Crystal; Symmetry; Case; Method; Remark; Result
Ag3CsSe2; C2/m; (100) face, 22.8 Å thick film; LDA; -; calculated band gap Eg 0.00 eV
ordered Mg0.375Zn0.625S0.625Se0.375; P3m1; -; r2SCAN; -; "length of lattice vector a 3.958 Å; c-axis length 25.84 Å"
Ruddlesden-Popper ZrBa2O4; -; Cs atom occupying a Ba lattice site (Cs_Ba), on 1 of 10 sublattice sites; PBEsol; doubtful: the moment doesn't fit the electron count, so bands are partly filled on this k-mesh; "net spin magnetization integrated over the cell 0.842 μ_B; maximum local spin moment 0.148 μ_B"
AgAu3Ca2; Fmmm; -; PET-OMat-S (machine-learned potential); -; formation enthalpy -0.62 eV per atom
BeCu2I4; I-42m; (101) surface, 5.3 Å film; HISS+SOC; -; calculated band gap Eg 4.51 eV
Ga2Au2Y; P4/nmm; (100) face, 8.5 Å thick film; HISS; doubtful: it includes the strain energy of another functional's geometry; surface energy per unit area 1.13 J/m^2
VCsCl6; F-43m; -; HSE06; -; volume 35.4 Å³/atom
ordered Mg0.5Hg0.25Zn0.25Te; P-4m2; Ga atom occupying a Zn lattice site (Ga_Zn), on 1 of 4 sublattice sites; HSE06; -; calculated electronic gap between occupied and empty levels 0.000 eV
TlRuTeO6; P312; (11-20) face, 7.9 Å thick film; HISS; -; ionization potential 6.89 eV
Hf6ZnSn2; P-62m; (10-10) surface, 13.2 Å film; HISS; doubtful: it includes the strain energy of another functional's geometry; surface energy per unit area 2.06 J/m^2
CuPt4Co3; P4/mmm; (110) face, 9.5 Å thick film; HISS; doubtful: it includes the strain energy of another functional's geometry; surface energy per unit area 1.75 J/m^2
Ir3VTi2; P4/mmm; -; PET-OMAD-S (machine-learned potential); -; "C44 79.44 GPa; Poisson's ratio (Voigt–Reuss–Hill average) 0.343; vL (polycrystal) 5.043 km s⁻¹; transverse sound velocity vt of the polycrystalline aggregate 2.468 km s⁻¹; Debye temperature derived from elastic moduli 340.9 K"
Pt4BaSi4; I4/m; (100) face, 12.7 Å thick film; r2SCAN+SOC; doubtful: it includes the strain energy of another functional's geometry; surface energy per unit area 1.28 J/m^2
ZrTaMo2S8; P-6m2; Se substituting for S (site 1 of 4), 1 in 32; r2SCAN+D3(BJ); -; DOS near EF (about ±0.4 eV) 0.272 states/eV per atom
PbMgSSe; P-6m2; P atom occupying a S lattice site (P_S) (next to 6 Mg), on 1 of 8 sublattice sites; PET-OMat-S (machine-learned potential); -; energy of substitution 2.29 eV
Y2Rh3Si; P63/mmc; (10-10) surface, 4.7 Å film; SG4; -; DOS near EF (about ±0.2 eV) 0.894 states/eV per atom